When the surface reaction IrI* → Ir* + I* on the Al/Ir-terminated IrAl(110) surface is calculated with RPBE//rev-vdW-DF2 (remark: this method puts whole depositions too far uphill), the surface reaction energy ΔE, each adsorbate in its own cell is 0.36 eV. When the reaction N(CH3)2* + HI* → HN(CH3)2* + I* on Mo(110) is calculated with r2SCAN+rVV10//rev-vdW-DF2 (remark: not checked against measurements), the surface reaction energy ΔE, each adsorbate in its own cell is -1.84 eV. When the surface reaction CH₃CHCH₂* → CH₃CHCH* + H* on the Si-terminated PtSi(011) surface (axes b < a < c) is calculated with RPBE//rev-vdW-DF2 (remark: not checked against measurements), the surface reaction energy ΔE, each adsorbate in its own cell is 0.11 eV. When the reaction N-H* + SiMe3(NMe2) → N-SiMe3* + HNMe2 (SiMe3(NMe2) = (dimethylamino)trimethylsilane) on amorphous Si₃N₄, surface groups: 4.3 NH₂/nm² + 4.3 NH/nm² (1.16 nm² of surface per supercell) is calculated with rev-vdW-DF2//r2SCAN+rVV10 (remark: not checked against measurements; its edge-sharing tetrahedra may be unusually reactive; one patch of a glass that a learned potential made; the slab has a lower form), the reaction energy to the adsorbed products, relative to the separated reactants is -0.78 eV, the overall reaction energy, separated reactants to separated products is -0.34 eV and the desorption energy of the gaseous by-product is 0.45 eV. When the reaction CH₂C(C)O* + O* → CHC(C)O* + OH* on the Rh(211) surface is calculated with optB88-vdW//rev-vdW-DF2 (remark: not checked against measurements), the surface reaction energy ΔE, each adsorbate in its own cell is -0.01 eV. We ran rev-vdW-DF2 on Co(CH₂CHCH₂)_ads + H_ads -> Co_ads + CH₃CHCH₂_ads on CoSi₂(111) (Si-terminated) (remark: this method puts whole depositions too far uphill) and found that its surface reaction energy ΔE, each adsorbate in its own cell is 0.64 eV. We ran r2SCAN+rVV10 on the reaction I* + H* → HI(g) (recombinative desorption) at two bonded surface atoms (Si-I and Si-H) on otherwise H-covered Si(110) (1.25 nm² cell) (remark: not checked against measurements; other bonds change too) and found that its energy change of reaction, final state = separated products is 3.16 eV, its reaction energy to the adsorbed products, before desorption is 2.62 eV and its desorption energy of the gaseous product is 0.54 eV. We ran RPBE//r2SCAN+rVV10 on the reaction C6H6 → C6H5* + H* (by C-H scission, with the H going to the surface's N) on clean TiN(100) surface (1.16 nm² of surface per supercell) (remark: not checked against measurements; its electronic state is in doubt) and found that its reaction energy to the adsorbed products, relative to the separated reactants is 1.51 eV. We ran optB88-vdW//rev-vdW-DF2 on the surface reaction CH₃NH₂* → CH₃NH* + H* on the Si-terminated IrSi(011) surface (axes b < a < c) (remark: not checked against measurements) and found that its surface reaction energy ΔE, each adsorbate in its own cell is 0.09 eV. We ran RPBE//rev-vdW-DF2 on the CH₃N(C)CH₂* fragmentation step giving CH₃NC* + CH₂* on an Ir(111) slab (remark: not checked against measurements) and found that its surface reaction energy ΔE, each adsorbate in its own cell is -0.37 eV. We ran rev-vdW-DF2//r2SCAN+rVV10 on the reaction H* + H* → H2(g) (recombinative desorption) with one atom from each of two neighbouring top atoms that aren't dimerised (SiH-H and SiH-H) on H-covered Ge(001)-2×1, with its top layer of Si (slab model with a 2.56 nm² lateral cell) (remark: not checked against measurements) and found that its energy change of reaction, final state = separated products is 0.18 eV, its reaction energy to the adsorbed products, before desorption is 0.16 eV and its desorption energy of the gaseous product is 0.02 eV. When the reaction CCH₂CH₂C* + O* → CCH₂CHC* + OH* on the Ru(0001) surface is calculated with r2SCAN+rVV10//rev-vdW-DF2 (remark: not checked against measurements), the surface reaction energy ΔE, each adsorbate in its own cell is 0.50 eV.